Calculated properties

Q: What does DFT-HSE06 give for S-decorated O vacancy near the interface of amorphous HfO2 on amorphous InGa3Zn2O8 (z = 0.2 Å into amorphous HfO2, with z = 0 at interface 1) (remark: one site in one model; shallow levels aren't counted; the passivant doesn't stay bonded at the defect; the defect moves or rebonds away from this site; includes a wider rearrangement of the stack; a more oxidized form may be more stable)?
A: The stable charge state at the a-InGa3Zn2O8 VBM is 6 e.

Q: What does HISS give for substitutional C on an O site near the amorphous Al2O3/amorphous InGa3Zn2O8 interface (z = 1.0 Å into amorphous InGa3Zn2O8, with z = 0 at interface 1) (remark: one site in one model; shallow levels aren't counted; includes a wider rearrangement of the stack)?
A: The stable charge state at the a-InGa3Zn2O8 VBM is 6 e and the equilibrium defect charge in the n-type limit, EF = EC of amorphous InGa3Zn2O8 is 0.00 e.